Calculated properties

1. Cu3Au-type SnPt<sub>3</sub>, Co incorporated on the Pt sublattice (CoPt), substituted fraction x = 1/24: HSE06 (remark: doubtful) net spin moment of the cell 2.752 μB